Computed values

LDA predicts that Br$_2$GeLa$_2$ (space group P$\bar{3}$m1) (+2.25% shear, axes [1$\bar{1}$00] and [11$\bar{2}$0]) has a theoretical min. direct gap of 0.293 eV. B3LYP gives SiGe (space group P-4m2) (+1.5% biaxial strain in the (100) plane, other dimensions held) a theoretical min. direct gap of 1.725 eV and a median energy of optical transitions of 5.000 eV. HSEsol predicts that C18H8B2N4O4 (space group P-1) (at 3 GPa) has a theoretical min. direct gap of 1.437 eV. GW (G0W0 from HSE06) predicts that GeI$_4$K$_2$ (space group I4/mmm) has a theoretical min. direct gap of 1.627 eV. PBEsol gives MgHgZnS3 (space group P3m1) a theoretical min. direct gap of 0.889 eV. HSE06 predicts that rhombohedral AgClO₂Sr₂ (space group R3̄m, #166) has a theoretical min. direct gap of 4.446 eV, an orientationally averaged effective hole mass (harmonic average) of 1.671 m₀ and a median energy of optical transitions of 9.333 eV. PBEsol gives Cu$_2$NaS$_4$V (space group P$\bar{4}$2m) (-1.2% [110] uniaxial strain) a theoretical min. direct gap of 1.153 eV. PBEsol+D3(BJ) predicts that C$_8$O$_4$Te$_2$ (space group Pnnm) (biaxially strained by +3% in the (001) plane) has a theoretical min. direct gap of 1.063 eV. optPBE-vdW predicts that TeS2 (space group P41212) has a theoretical min. direct gap of 1.282 eV. HSE06 gives PtS$_6$SnTi (space group P3m1) a theoretical min. direct gap of 1.207 eV. MN12-SX predicts that Al$_2$MgO$_6$Si (space group R$\bar{3}$) has a theoretical min. direct gap of 8.239 eV and an orientationally averaged effective hole mass (harmonic average) of 1.886 m₀. HSE06 gives NaO$_4$Se (space group P$\bar{1}$) a theoretical min. direct gap of 5.502 eV and a median energy of optical transitions of 11.83 eV. r2SCAN predicts that Pt$_3$S$_4$Se$_4$Sn (space group P3m1) (1 GPa) (remark: doubtful: the gap is so narrow that the bands may be crossed or inverted) has a theoretical min. direct gap of 0.853 eV. LDA+U predicts that cesium uranyl tetrachloride (space group C2/m) (biaxially strained by +0.75% in the (001) plane) has a theoretical min. direct gap of 3.118 eV. r2SCAN predicts that fergusonite lutetium orthoniobate (space group C2/c) has a theoretical min. direct gap of 4.237 eV. r2SCAN predicts that AsAuTe (space group C2/c) has a theoretical min. direct gap of 0.746 eV. HSEsol predicts that ethanedinitrile (space group Pbca) (biaxially strained by -2% in the (001) plane) has a theoretical min. direct gap of 6.278 eV. LDA predicts that B6NP5 (space group Pmm2) (+3% biaxial strain in the (001) plane, other dimensions held) has a theoretical min. direct gap of 0.811 eV. PBE0 predicts that Sn4Pb2STe5 (space group P3m1) (-3% uniaxial strain along [11-20]) has a theoretical min. direct gap of 1.136 eV. HSE06 predicts that Al$_{15}$La$_3$O$_{37}$Si$_5$ (space group Cc) has a theoretical min. direct gap of 6.100 eV. HSE06 predicts that BeHgCdS3 (space group Imm2) has a theoretical min. direct gap of 1.936 eV and a median energy of optical transitions of 6.802 eV. HSE06+D3 predicts that C$_4$H$_{12}$Br$_6$O$_4$Ta$_2$ (space group P$\bar{1}$) has a theoretical min. direct gap of 3.629 eV. r2SCAN predicts that RbY2TlSe4 (space group P-6m2) has a theoretical min. direct gap of 2.966 eV. M06-SX gives Ca3PbSn2O9 (space group P-3m1) a theoretical min. direct gap of 3.109 eV.